interface between Rh(111) and litharge-structured SnO(001) | r2SCAN+rVV10 with HSE06 band edges | φ$_{Bn}$: 0.09 eV
KTaO$_3$/Ba$_{0.5}$Pb$_{0.5}$Zr$_{0.5}$Ge$_{0.5}$O$_3$ interface (substrate: Ba$_{0.5}$Pb$_{0.5}$Zr$_{0.5}$Ge$_{0.5}$O$_3$(001)) | a dielectric-dependent hybrid + spin-orbit coupling | valence band offset (KTaO$_3$ relative to Ba$_{0.5}$Pb$_{0.5}$Zr$_{0.5}$Ge$_{0.5}$O$_3$): -0.456 eV | computed energy gap of KTaO$_3$: 3.707 eV | computed energy gap of Ba$_{0.5}$Pb$_{0.5}$Zr$_{0.5}$Ge$_{0.5}$O$_3$: 4.435 eV
RbSmO$_2$(10$\bar{1}$4)/zinc-blende BN(110) | r2SCAN+rVV10 with HSE06 band edges (remark: 4f levels left out) | valence band offset (RbSmO$_2$ relative to BN): -0.97 eV | conduction band offset (RbSmO$_2$ relative to BN): -1.87 eV
HfSe2 on SnS | HSE06 with r2SCAN's spin-orbit shift | computed energy gap of SnS: 2.126 eV | computed energy gap of HfSe$_2$: 1.132 eV